Simulation summary

Within r2SCAN, Y5ScZn4 in Pmmm (remark: metallic, and in good metals electrons carry most of the heat) is found to have a ratio of bulk modulus to shear modulus of 1.63, a longitudinal sound velocity of 4.57 km/s, a shear wave velocity of 2.66 km/s, a mean sound velocity v<sub>m</sub> of 2.95 km/s, a Debye temperature θ<sub>D</sub> of 304 K and an amorphous limit of the lattice thermal conductivity of 0.66 W m⁻¹ K⁻¹. Within HSE06, rhombohedral RbNpPo<sub>2</sub> in R-3m, No. 166 is found to have a calculated E<sub>g</sub> of 1.63 eV. Within r2SCAN, hexagonal Hf<sub>4</sub>ZnSnN<sub>2</sub> in P-6m2, No. 187 is found to have an electric field gradient V<sub>zz</sub> at N of -0.28 ×10²¹ V/m², an EFG asymmetry (N) of 0.00, a modulus of the nitrogen nuclear quadrupole coupling e²Qq/h of 0.139 MHz and a highest N NQR frequency of 0.105 MHz. trigonal LiURuO<sub>6</sub> in P-31c, No. 163 was studied in r2SCAN, where its mean Li Bader volume equals 2.9 Å^3, its mean U Bader volume equals 14.2 Å^3, its mean Ru Bader volume equals 9.7 Å^3 and its mean O Bader volume equals 12.6 Å^3. Within r2SCAN, La3Co4Al4 in I-43m (remark: With all its spins parallel, the crystal lies 27 meV per spin above this order in r2SCAN, which is far less than in the model. So its spins don't follow the model, and none of these values can be relied on) is found to have an average spin moment m<sub>s</sub> per Co site including the moments it induces of 0.78 μ_B. monoclinic ZnFeF<sub>5</sub> in P2<sub>1</sub>/c, No. 14 was studied in HSE06, where its calculated E<sub>g</sub> equals 4.85 eV. Rh4InGa3 in I4/mmm was studied in r2SCAN, where its plasma energy ħω_p equals 5.13 eV, its r.m.s. Fermi speed equals 6.53 ×10⁵ m/s, its product of electrical resistivity ρ and carrier mean free path λ equals 13.7 ×10⁻¹⁶ Ω m², its minimum plasma frequency equals 4.60 eV, its maximum plasma frequency equals 6.04 eV and its resistivity scaling figure of merit ρλ for the best axis equals 9.24 ×10⁻¹⁶ Ω m². Within r2SCAN, ScPdAl in P-62m is found to have a mean Bader effective charge Q<sub>B</sub> of Sc of 1.58 e, a mean Bader effective charge Q<sub>B</sub> of Pd of -2.44 e and a mean Bader effective charge Q<sub>B</sub> of Al of 0.85 e. RbK₃Zn₂H₈ in P3̄m1 was studied in HSE06, where its calculated E<sub>g</sub> equals 4.26 eV. Within r2SCAN, LaYRu2Zn in Imm2 is found to have a density of states at the Fermi level of 0.53 per eV per atom. Cl7 Cu2 K2 Rb1 in I4/mmm was studied in r2SCAN, where its average spin moment m<sub>s</sub> per Cu site including the moments it induces equals 0.65 μ_B. Within r2SCAN, tetragonal Fe<sub>3</sub>Al in P4/mmm, No. 123 is found to have an average volume per atom of 12.2 A^3/atom.